First-principles data

## SrAuZn3 (space group I4mm)
r2SCAN+SOC results
electronic DOS in a window of about ±0.2 eV centered on the Fermi energy: 0.481 states/eV per atom

## BaAgGaSn2 (space group I4mm)
optB86b-vdW results
electronic DOS in a window of about ±0.2 eV centered on the Fermi energy: 0.346 states/eV per atom

## ZrAl<sub>2</sub>N<sub>2</sub> (space group R-3m)
r2SCAN+D3(BJ) results
volumetric mass density: 5.009 g/cm^3
mean distance to the closest neighbouring atom: 2.028 Å
length of lattice vector a: 2.976 Å
cell parameter along the c axis: 22.47 Å
⟨d⟩ from the Al site to its 3 NNs: 1.939 Å

## molybdenum diphosphide (space group C2/m), +3% biaxial strain in the (001) plane
AM05 results
electronic DOS in a window of about ±0.2 eV centered on the Fermi energy: 0.331 states/eV per atom

## MgTaNi2 (space group P4/mmm)
HSE03 results
calculated bandgap energy: 0.00 eV

## ordered In₀.₅Ga₀.₂₅Al₀.₂₅N (space group Pm, no. 6)
r2SCAN results
mean atomic volume: 13.2 A^3/atom

## BaSrCaSiCl2 (space group Imm2)
MS0 results
calculated bandgap energy: 0.54 eV

## MgP (space group P-6m2)
optB86b-vdW results
remark: doubtful
average v<sub>F</sub>: 6.434 10⁵ m/s

## Sb<sub>2</sub>Se<sub>2</sub>Te (space group R-3m), -1% uniaxial strain along [11-20]
r2SCAN results
calculated minimum direct band gap: 0.583 eV

## In3BP4 (space group Amm2)
r2SCAN results
enthalpy of formation: -0.10 eV per atom

## HfNb2C2N (space group P3m1)
HSE06 results
calculated bandgap energy: 0.00 eV

## VKBrCl<sub>5</sub> (space group Imm2)
LDA results
highest phonon frequency at q = 0 for the cell used in the calculation: 382.5 cm⁻¹